First-principles data

PET-OMat-S (machine-learned potential) gives Sc7La [P-6m2, hexagonal] a formation energy of 0.04 eV/atom. LDA predicts that a film, in (100) orientation, of PtNi (t_film ≈ 9 Å, surface ∥ parent {111}_cubic, outermost Pt → Cu) has a work function of 5.22 eV. HSE06@PBE predicts that zinc-blende gallium nitride (110) [F-43m, cubic] (film thickness 8.0 Å) has a calculated band gap of 2.55 eV. Experiment gives bulk GaN (zincblende, F-43m) a band gap of 3.3 eV (0 K, direct). PET-OMat-S (machine-learned potential) gives ordered CdTe0.75S0.25 [Pm-3m, cubic] a formation energy of -0.28 eV/atom. PBE gives InAgAu3 (11-20) [P3m1, trigonal] (film thickness 9.2 Å) a density of states within about 0.2 eV of the Fermi level of 0.365 states/eV per atom. PBE gives ordered Mg0.5Hg0.5S (11-20) [R3m, rhombohedral] (film thickness 8.3 Å) a mean distance to the nearest neighbour of 2.442 Å, a distance between the film's outermost nuclei of 6.821 Å and a shortest distance between two atoms of 2.397 Å. PET-OMat-S (machine-learned potential) predicts that a neutral vacant sulfur site (Va_S) (site 2 of 2) in MgS (magnesium sulfide) [P63mc, hexagonal] (32-atom cell, S-rich growth conditions) has a formation energy of 4.33 eV. PBEsol gives ordered FeSe0.25Te0.75 [Fmm2, orthorhombic] a density of states within about 0.4 eV of the Fermi level of 0.782 states/eV per atom, a spin polarisation near the Fermi level of 0.41 % and a largest spin moment on one atom of 1.806 μB. PBEsol gives a silicon atom occupying an indium lattice site (Si_In) (site 2 of 3) in ordered InP0.6As0.4 [I-4m2, tetragonal] (Si doping level: 20%) a lattice constant a of 4.210 Å, a lattice constant c of 28.24 Å, a mean distance from the doped site to its 4 nearest neighbours of 2.381 Å and a change in volume per atom of -5.360 %. r2SCAN predicts that ordered MgSe0.4Te0.6 (100) [C2/m, monoclinic] (film thickness 18.3 Å) has a calculated band gap of 1.68 eV. PBEsol gives ZrHfNi3CoSi4 [P2, monoclinic] a formation energy of -0.86 eV/atom. PBE gives an indium atom occupying a silicon lattice site (In_Si) (site 1 of 3) in 6H-silicon carbide (1 out of 24) a calculated widest gap near the Fermi level of 1.531 eV and a calculated gap between filled and empty levels of 0.000 eV. In experiments on undoped SiC (6H, P63mc), the band gap is 3.03 eV (0 K, indirect). PET-OMat-S (machine-learned potential) gives a neutral iron-on-cobalt antisite (Fe_Co) in Heusler Co2FeGe [Fm-3m, cubic] (32-atom supercell, referenced to the pure elements) a formation energy of -0.15 eV. PBE gives MgLi2 (100) [Cmcm, orthorhombic] (film thickness 7.3 Å) a work function of 3.33 eV. SCAN gives ordered PbHf0.5Zr0.5O3 [P4mm, tetragonal] (remark: doubtful: it includes the strain energy of another functional's geometry) an energy of mixing from PbHfO3 and PbZrO3 in the P4mm structure of 0.699 meV/atom. HSE03 predicts that Hg5CdS6 [Pm, monoclinic] has a calculated band gap of 0.40 eV. WC predicts that wurtzite gallium phosphide (11-20) (film thickness 7.7 Å) has a surface energy of 0.75 J/m2. As measured, GaP (zinc-blende, F-43m) has a surface energy of 1.9 J/m² ((110) face). r2SCAN predicts that the (110) face of CsI (cesium iodide) [Fm-3m, cubic] (film thickness 16.7 Å) has an ionization energy of 5.38 eV. When CsI (Pm-3m) is measured, the ionisation energy is 6.4 eV (photoemission threshold). HSE06@PBE predicts that the (001) surface of beta-PtI2 [P21/c] (6.7 Å film) has a calculated smallest direct gap of 0.971 eV. MACE-MPA-0 (machine-learned potential) gives ordered YTa0.5Nb0.5O4 [P2, monoclinic] a formation energy of -3.35 eV/atom. r2SCAN predicts that YInO3 (yttrium indium oxide) [Pm, monoclinic] has a mean distance from Y to its 6 nearest neighbours of 2.322 Å and a mean distance from In to its 6 nearest neighbours of 2.251 Å. PBE+D3(BJ) predicts that WNbS2Se2 [P-6m2, hexagonal] (remark: doubtful) has a density of states within about 0.4 eV of the Fermi level of 0.423 states/eV per atom. r2SCAN+D3(BJ) gives a strontium atom occupying a potassium lattice site (Sr_K) in AgKO2 [Cmcm, orthorhombic] (Sr doping level: 25%) a net spin moment of the cell of 1 μB and a largest spin moment on one atom of 0.212 μB. LDA predicts that an ultrathin sheet of ordered W0.5Mo0.5Te2 [Pmma, orthorhombic] (2 monolayers) has an ionization energy of 4.96 eV. PBE predicts that an iron atom occupying an aluminum lattice site (Fe_Al) (next to 5 Al and 6 Cu) in η2-CuAl (1 out of 15) has a substitution energy of 1.16 eV. LDA (VWN) predicts that rhombohedral molybdenum disulfide has a calculated band gap of 0.68 eV. LDA gives ZrSSe [P3m1, trigonal] a volume of 22.4 Å³/atom. PBEsol predicts that Co2Cu2Al [Imm2] has a density of states within about 0.2 eV of the Fermi level of 0.663 states/eV per atom, a spin polarisation near the Fermi level of -39.66 % and a largest spin moment on one atom of 1.520 μB. PET-MAD-S 1.6 (machine-learned potential) predicts that zinc-blende Si0.5Ge0.5 has a volume of 21.4 Å³/atom. PBE0 gives GaSc2La3Te9 [P31m, trigonal] (remark: doubtful: it includes the strain energy of another functional's geometry) an energy of mixing from LaScTe3 and LaGaTe3 in the P3m1 structure of -0.017 meV/atom. LDA gives a calcium atom occupying a sodium lattice site (Ca_Na) in CrNaSe2 [R-3m, rhombohedral] (1 out of 7) (remark: doubtful: the moment doesn't fit the electron count, so bands are partly filled on this k-mesh) a net spin moment of the cell of 20.89 μB and a largest spin moment on one atom of 2.759 μB. r2SCAN+rVV10 predicts that an ultrathin sheet of HgSO4 (mercuric sulfate) [Pmn21, orthorhombic] (1 ML) has an ionization energy of 7.65 eV.